DFT results

Compound, Symmetry, Case, Theory, Remark, Result
As4Cd3O14Zn, P1, -, PBEsol, -, directionally averaged hole effective mass (harmonic mean) 2.017 m_0
STe, P1, "bromine on the sulfur site (site 1 of 3), 3.7% Br substitution", HSE06+D3(BJ), -, calculated largest energy gap near the Fermi level 0.867 eV; calculated energy separation between the highest filled and lowest empty states 0.000 eV
AcHO2, P2_1, "(1 0 0)-oriented surface, slab thickness = 12.7 Å", r²SCAN, -, calculated band gap 3.59 eV
Ni5Pt3Rh6, Amm2, -, PBEsol, -, E_f 0.00 eV/atom
calcium metatantalate (CaTa2O6), C2/m, -, PBEsol, -, calculated lowest direct band-gap energy E_dir 4.189 eV
LaZn2GaGe, Imm2, -, PET-MAD-S 1.6 (machine-learned potential), -, B0 72 GPa
americium (Am), I4/mmm, "neutral carbon interstitial, 32-atom supercell", PBEsol, -, D(E) averaged from about 0.4 eV below to about 0.4 eV above EF 2.102 states/eV per atom; DOS spin polarization near EF 0.16 %; net μ_spin per cell 0.384 Bohr magnetons; maximum spin magnetic moment on a single atom 6.123 Bohr magnetons
N3O2Zr8, C2/m, "(1 1 0)-oriented surface, slab thickness = 16.5 Å", HSE06, doubtful: it includes the strain energy of another functional's geometry, γ_surf 1.90 J m-2
YAgS2, C2, "(100) surface, 6.6 Å film", LDA, -, E_vac − E_CBM 3.67 eV
AgAl2CuTa2, Pm, -, r2SCAN+D3(BJ)-ATM, "doubtful: the average over energy may be far from the value at the Fermi level itself, and can even change the other way", D(E) averaged from about 0.4 eV below to about 0.4 eV above EF 0.567 states/eV per atom
Bi8S5Se, C2/m, -, r2SCAN+D3(BJ), -, D(E) averaged from about 0.4 eV below to about 0.4 eV above EF 0.181 states/eV per atom
KLi2NiO2, I4/mmm, -, LDA+U, "doubtful: the average over energy may be far from the value at the Fermi level itself, and can even change the other way", D(E) averaged from about 0.4 eV below to about 0.4 eV above EF 0.430 states/eV per atom
Ga2LaPdSi, C2, "indium on the silicon site, sublattice concentration 1/5", r2SCAN+rVV10, -, D(E) averaged from about 0.4 eV below to about 0.4 eV above EF 0.295 states/eV per atom
Cl3CrRb, P-1, "neutral chromium vacancy (4-fold site), 30-atom supercell", HISS, not the ground state, calculated energy separation between the highest filled and lowest empty states 3.039 eV; net μ_spin per cell 18 Bohr magnetons; maximum spin magnetic moment on a single atom 3.618 Bohr magnetons
F6MgMo, C2/m, "isolated sheet, 1-layer-thick film", rVV10, -, E_f -2.89 eV/atom
LaCo2Ga5, Immm, "(100) surface, 7.9 Å film", BEEF-vdW, doubtful: it includes the strain energy of another functional's geometry, γ_surf 1.19 J m-2
Ba2CuO6W, I4/mmm, "neutral oxygen vacancy (6-fold site), 30-atom supercell", r²SCAN, -, net μ_spin per cell 1 Bohr magnetons; maximum spin magnetic moment on a single atom 0.385 Bohr magnetons
AlMg3Zn8, Cm, -, rev-vdW-DF2, -, D(E) averaged from about 0.4 eV below to about 0.4 eV above EF 0.289 states/eV per atom
HgGa4P4Se, R3m, "(11-20) surface, 7.8 Å film", PET-OMat-S (machine-learned potential), -, γ_surf 0.52 J m-2
Zr8NO3, C2/m, "neutral Zr vacancy (site 2 of 3), 36-atom cell, from the pure elements", PBEsol, -, defect formation energy 2.94 eV
B2Fe4Nb, Cmmm, "(1 0 0)-oriented surface, slab thickness = 6.7 Å", PBEsol, -, work function Φ 4.67 eV
BiGaO3, Pmc2_1, "magnesium on the bismuth site, sublattice concentration 1/6", r²SCAN, -, a-axis length 3.466 Å; b-axis lattice constant 5.883 Å; c 6.502 Å; average nearest-neighbor distance at the 6-coordinate dopant site 2.193 Å; relative change in mean atomic volume 3.085 %
Sb4Se7Sn, P-3m1, "bromine on the selenium site (site 4 of 4), sublattice concentration 1/28", optB86b-vdW, -, calculated energy separation between the highest filled and lowest empty states 0.000 eV
CCuNb2S2, P3m1, "neutral copper antisite on the niobium site (3-fold site), 24-atom supercell, elemental reference states", r2SCAN+SOC, -, defect formation energy 3.52 eV